| crystal | symmetry | case | functional | remark | result | experiment |
|---|---|---|---|---|---|---|
| LaScO3 | P3m1 | - | DFT (PBE) | doubtful: the cell is unstable against strain in DFT | elastic stiffness constant C$_{11}$ 181.8 GPa; elastic stiffness constant C$_{12}$ 135.1 GPa; elastic stiffness constant C$_{13}$ 63.67 GPa; elastic stiffness constant C$_{33}$ 110.4 GPa; elastic stiffness constant C$_{44}$ 54.19 GPa | - |
| Y2Sc5GaN8 | C222 | - | SCAN | - | directionally averaged hole effective mass (harmonic mean) 0.375 m₀ | - |
| Sn3PbS2Se2 | - | sheet | optB88-vdW | doubtful | IP 4.55 eV | - |
| Ga3AlN4 | P3m1 | - | DFT (PBEsol) | - | calculated energy band gap 2.09 eV | Al0.25Ga0.75N (alloy, amorphous): optical gap = 4.1 eV (film, from transmission cutoff near 300 nm, UV-visible transmission) |
| rock salt OSr | Fm$\bar{3}$m, No. 225 | - | optB88-vdW | - | calculated energy band gap 3.32 eV | band gap = 5.9 eV (rock-salt) |
| calcium chromium oxide (Ca$_{2}$Cr$_{2}$O$_{5}$) | Pbam, No. 55 | (001) plane strained biaxially by -2% | r2SCAN meta-GGA | not the ground state | unit-cell parameter a 5.242 angstrom; unit-cell edge length b 9.830 angstrom; length of lattice vector c 3.961 angstrom; mass per unit volume 4.298 g/cc; average nearest-neighbor distance ⟨d$_{NN}$⟩ 1.997 angstrom; shortest bond length from O to its first coordination sphere 1.858 angstrom | - |
| intermetallic PdCoGaAl | P4mm, No. 99 | - | PET-OMat-S (machine-learned potential) | - | V/N 13.3 A^3/atom | - |
| titanium sulfide (TiS$_{2}$) | P$\bar{3}$m1, No. 164 | +3% biaxial strain parallel to (0001), zero out-of-plane strain | DFT-LDA | doubtful | N(E) within ~0.2 eV of E$_{F}$ 0.167 states/eV per atom | - |
| chalcopyrite MgN$_{2}$Si | - | ε = -2.25% along [110], all other strain components zero | PET-MAD-S 1.6 (machine-learned potential) | - | E(ε) − E(0) 5.152 meV per atom; uniaxial normal stress (compression negative) -7.128 GPa | - |
| NaLaSn2O6 | Imm2 | - | r2SCAN meta-GGA | - | mass per unit volume 6.391 g/cc; average nearest-neighbor distance ⟨d$_{NN}$⟩ 2.119 angstrom; unit-cell parameter a 5.687 angstrom; unit-cell edge length b 7.969 angstrom; length of lattice vector c 5.679 angstrom; ⟨d$_{NN}$⟩ (Sn site, 6-fold coordination) 2.059 angstrom | - |
| C$_{2}$Ge$_{2}$NbSi$_{3}$ | Amm2, No. 38 | - | DFT (PBE) | doubtful: it includes the strain energy of another functional's geometry | enthalpy of formation 0.28 eV atom⁻¹ | - |
| Ba$_{2}$CuSe$_{6}$Te | I4/m, No. 87 | under an applied pressure of 1 GPa | DFT (PBEsol) | - | N(E) within ~0.2 eV of E$_{F}$ 0.243 states/eV per atom | - |